First-principles data

distorted, bare (100) slab of cubic TaN, C atom (bonded to 2 H, C and Ga; one of 2 alike) of intact adsorbed GaEt3, at a coverage of 0.65/nm² / r2SCAN on r2SCAN+rVV10 geometries (remark: the thin slab distorts; the surface is metastable, as it has a lower form) / C Bader charge (ground state) -0.29 e / spread of the C 1s initial-state shifts across like atoms (highest minus lowest) 0.30 eV
Sn on Ti's site in amorphous TiB2, mean over sites / RPBE on r2SCAN geometries (remark: not checked against measurements; a learned potential made the glass; some hops differ from the host atom's; sites were chosen for an easy hop of the host's atom) / binding energy of the solute–V_Ti pair at neighbouring sites (positive = bound) 0.45 eV
Al(N(CH3)2)(MeCp) adsorbed on Al-terminated D023-ZrAl3(110) / r2SCAN+rVV10//rev-vdW-DF2 (remark: the same calculation in rev-vdW-DF2 missed its lab check) / energy of formation from Al(s), CH4(g), NH3(g) and H2(g) 6.69 eV
diamond cubic silicon (Fd-3m), nearest-neighbor Zn_Si–Co_i pair, charge 0, spin 1/2, about Cs symmetry, nucleus: Zn with 4 Si at 2.29 to 2.60 Å and 1 Co at 2.40 Å, part of the defect, 2.4 Å from the atom with the most spin / PBEsol on HSE06 geometries (remark: the ground state is unsure; may be spin-contaminated) / ∫(ρ↑ − ρ↓) dV over the atom's Voronoi cell 0.047 electrons
2H-MoTe2 (P63/mmc) with Sb on 6.25% of the Te sites (1.6×10²¹ cm⁻³), bulk layered crystal, periodic array of neutral dopants, at the undoped r2SCAN+rVV10 lattice, no spin-orbit coupling / TASK on r2SCAN+rVV10 geometries (remark: the same calculation in HSE06 missed its lab check) / computed doping-induced change in the separation of the host-like conduction and valence band edges -0.262 eV
HfZrO4 (Pc), Al on Hf's site next to Si on Hf's site, polar orthorhombic phase, Hf and Zr in alternate (001) planes, charge -1, C1 symmetry, local vibrational mode: the 2nd highest of 3, mainly a stretch of O-Si / r2SCAN meta-GGA (remark: its lab check passed, but had no case like this) / Δω_harm (²⁸Si→³⁰Si at defect Si) -4.8 cm⁻¹ / ¹⁶O → ¹⁸O isotope shift of the harmonic frequency for an O atom 1.65 Å from the defect Si atom -27.6 cm⁻¹
amorphous In-Ga-Zn oxide (In:Ga:Zn = 1:1:4), O atom (neighbours Ga at 1.90 Å (which has 4 O), Ga at 1.93 Å (4 O), Zn at 2.04 Å (4 O), In at 2.33 Å (5 O); 3.16 Å from the defect) at an O vacancy (charge 0; the missing O was bonded to 2 In and 2 Zn; nearest metals In at 1.5 Å, Zn at 1.8 Å, Zn at 2.2 Å, Ga at 3.0 Å and In at 3.1 Å) / r2SCAN meta-GGA (remark: not checked against measurements; a learned potential made the glass; with the core hole its sign may differ) / O 1s XPS binding energy shift (initial-state approximation) referenced to the mean of all O sites in the defect-free film 0.68 eV / O 1s BE shift (initial state only, same atom, defective minus pristine) 0.80 eV
clean (110) surface of molybdenum, surface Mo atom (bonded to H and 10 Mo, and to C and Pt of the adsorbate; 0.1 Å above the adsorbate-free surface's top heavy atom; one of 2 alike) beside intact adsorbed Pt(MeCp)Me3, at a coverage of 0.89/nm² / PBEsol ΔSCF on r2SCAN+rVV10 geometries (remark: its lab check passed, but had no case like this; partly dissociated, with a bond stretched by over 18%) / Mo 3d5/2 core-level binding energy relative to E_F (calibrated against one experimental peak) 227.87 eV / E_B(Mo 3d5/2) − E_B(substrate Mo 3d5/2) -0.03 eV